We ran HSE06+D3(BJ) on monoclinic Pt2ZrSe6 in C2/m (remark: doubtful: it includes the strain energy of another functional's geometry) and found that its ΔHf is -0.75 eV/atom.

We ran DFT (LDA) on tetragonal SnAlAuSe4 in I-4 and found that its ΔHf is -0.39 eV/atom.